When Ca2MgBi2 (Ibam) is calculated with r²SCAN+rVV10, the Bader volume averaged over Ca sites is 16.6 Å³, the Bader volume averaged over Mg sites is 7.7 Å³ and the Bader volume averaged over Bi sites is 59.0 Å³.
We ran r²SCAN on Al6ZnNi5 (Cmmm) and found that its Ni-3d N(E_F) per eV per Ni atom is 0.34, its Zn-3d N(E_F) per eV per Zn atom is 0.010 and its Al-3p N(E_F) per eV per Al atom is 0.20.
When Fe8ZrYB2 (P6/mmm) is calculated with r²SCAN + spin-orbit coupling, the MAE per unit volume is -1.06 MJ/m³, the MCA energy is -0.13 meV per magnetic atom and the net spin magnetization is 1.25 T.
When RbNaPa2S5 (I4/mcm) is calculated with r²SCAN+rVV10, the computed energy gap including spin-orbit interaction is 0.00 eV.
When InNb4Hf (Cmmm) is calculated with r²SCAN, the density of states at the Fermi level is 0.70 per eV per atom.
We ran r²SCAN on inverse spinel Mg2TiO4 (Imma) and found that its elastic modulus c44 is 110 GPa, its elastic modulus c55 is 103 GPa and its elastic modulus c66 is 49.8 GPa.
When ThHgNa2S4 (P2/m) is calculated with HSE, the computed minimum direct band gap is 2.16 eV, the computed energy gap including spin-orbit interaction is 1.96 eV and the computed direct gap E_g,dir with spin-orbit coupling included is 2.14 eV.
We ran r²SCAN on Ir2VGa (I4/mmm) and found that its shortest Ir–Ga distance is 2.65 Å and its shortest Ir–V distance is 2.65 Å.
We ran r²SCAN+U on spinel mercury chromite and found that its ΔE_hull is 9 meV/atom, its ρ is 7.44 g/cm³ and its heat of formation with spin-orbit effects included is -1.825 eV atom⁻¹. As measured, HgCr2O4 (Fd-3m) has a density of 7540 kg/m³ (cubic F).
When GaIrRhLa2 (P4/nmm) is calculated with r²SCAN, the shortest Rh–Ga distance is 2.50 Å and the shortest La–Ir distance is 2.69 Å.
When NiK2Se2 (Immm) is calculated with r²SCAN+rVV10, the magnitude of C_Q(Ni) is 52.9 MHz, the highest NQR transition frequency for Ni is 26.5 MHz, the main component V_zz of the EFG tensor at Se is -15.1 ×10²¹ V/m² and the η of the EFG at Se is 0.19.
When Au2YLaSi2 (P-3m1) is calculated with r²SCAN, the unscreened free-carrier plasma energy ħω_p is 2.88 eV, the minimum unscreened ħω_p over polarizations is 1.75 eV, the energy of the lowest plasmon mode is 13.73 eV, the localized surface plasmon resonance quality factor −ε_1/ε_2 at 633 nm is 0.21, the solar absorptivity of the opaque material is 49 % and the visible transmittance T_vis at a film thickness of 10 nm is 39 %.